compound & space group & functional & Hf–neighbour distance averaged over the 5 closest atoms [Å] \\
\hline
HfZr3Ti4As4 & Amm2 & r2SCAN & 2.779 \\
Hf6C3O2 & C2/m, #12 & r2SCAN & 2.284 \\